Crystal  Space group  Method  Magnetization M [μB/atom]
MnFe₃Se₄  I4̄2m  r2SCAN+rVV10  0.1
SiB₄CO₆  P6₃mc  r2SCAN meta-GGA  0.0